Calculations on SrHfP2O8 (space group No. 164) with AM05+U yield an electron band mass of 0.69 m₀. Calculations on Sc2AlN3 (space group No. 139) (under biaxial strain of +2% in the (001) plane) with TM yield an average volume per atom of 10.8 Å³/atom. With SCAN+rVV10, we obtain for Ca2Pd2Ag (space group Immm) a DOS near E_F (about ±0.2 eV) of 0.302 states/eV per atom. Calculations on YRuIrGa2 (space group No. 119) with PBEsol yield a lowest zone-center optical phonon frequency (negative if imaginary) of 63.20 cm^-1, a phonon-limited in-plane resistivity ρ_ab at 300 K of 64.20 μΩ-cm, a c-axis resistivity due to electron-phonon scattering at 300 K of 90.60 μΩ-cm, a λ_ep of 0.483 and an average distance an electron travels between collisions at 300 K of 4.009 nm. With PET-OMat-S+D3(BJ) (machine-learned potential), we obtain for half-Heusler TiCoAs (space group No. 216) a Voigt–Reuss–Hill shear modulus of 90.84 GPa, a Young's modulus (Voigt–Reuss–Hill average) of 232.2 GPa, a C11 of 288.7 GPa, a C12 of 117.0 GPa, a C44 of 94.34 GPa and an isotropic Poisson ratio (VRH) of 0.278. Calculations on CaHg3F8 (space group Pm-3m) with r2SCAN yield a calculated density of 7.758 g/cm^3, an average nearest-neighbour interatomic distance of 2.376 Å, a lattice parameter along the a axis of 5.539 Å, a mean bond length at the Ca site for 8-fold coordination of 2.365 Å and a mean bond length at the Hg site for 8-fold coordination of 2.410 Å. With SOGGA, we obtain for RbIrS2 (space group No. 166) a C13 of 45.65 GPa, a C33 of 92.56 GPa, a C44 of 39.96 GPa, an isotropic Poisson ratio (VRH) of 0.263, a polycrystalline longitudinal sound velocity of 4.461 km/s and a S-wave velocity of the polycrystalline material of 2.531 km/s. With optB88-vdW, we obtain for TaSi2 (space group No. 70) (shear strain of +4.5% between the [100] and [001] directions) a DOS near E_F (about ±0.2 eV) of 0.281 states/eV per atom. Calculations on LuNbGe4 (space group No. 38) with PBEsol (remark: doubtful: it relaxed to a cell whose proportions differ from the given one's by over 8%) yield a Debye temperature from elastic constants of 362.9 K. Calculations on MoGe2C3 (space group P3m1) with OFR2 yield an average volume per atom of 12.3 Å³/atom. With HSE06, we obtain for ZrV2Al2 (space group No. 127) a calculated band-gap energy of 0.00 eV. With r2SCAN, we obtain for TaMo2Ga (space group No. 123) a DOS near E_F (about ±0.2 eV) of 0.664 states/eV per atom, an average electron speed at the Fermi level of 3.740 10⁵ m/s, an isotropically averaged Drude plasma energy of 4.420 eV, an ab-plane unscreened plasma frequency of 3.442 eV, a Drude plasma energy ħω_p along the c axis of 5.909 eV and a ρ_0λ averaged over transport directions of 11.89 10⁻¹⁶ Ω m². With LDA, we obtain for BaMg5P4 (space group No. 164) a calculated band-gap energy of 0.66 eV. With PBEsol, we obtain for B19 MoIr a lowest zone-center optical phonon frequency (negative if imaginary) of 110.9 cm^-1. With PBEsol, we obtain for InAlAsSb (space group Pmmn) a DOS near E_F (about ±0.2 eV) of 0.364 states/eV per atom. Calculations on TiNi2 (space group No. 63) (+2% uniaxial deformation along [010]) with SevenNet-0 (machine-learned potential) (remark: without LO-TO splitting) yield a maximum zone-center phonon frequency (no LO-TO splitting) of 276 cm^-1.